| Crystal | Space group | Functional | Remark | Formation enthalpy [eV atom⁻¹] |
|---|---|---|---|---|
| Ca2Zn2SiGe | C2/m, No. 12 | DFT (LDA) | doubtful: it includes the strain energy of another functional's geometry | -0.5 |
| K4SnGeSe2Te2 | Pm, No. 6 | PET-OMat-S+D3(BJ) (machine-learned potential) | - | -0.8 |
| Ti3RuZn4 | P4/mmm | DFT (PBEsol) | - | -0.3 |
| MgAu2Sn | Fm-3m, No. 225 | DFT (PBEsol) | - | -0.3 |
| WMo5N3 | P3m1, No. 156 | optB88-vdW | doubtful: it includes the strain energy of another functional's geometry | -0.3 |
| A15 Zr3Sn | Pm-3n | r²SCAN-L | - | -0.4 |
| KNaPb2Br6 | R3, No. 146 | PET-OMat-S (machine-learned potential) | - | -1.4 |
| HgPbS | Pmn21, No. 31 | DFT (LDA) | - | -0.3 |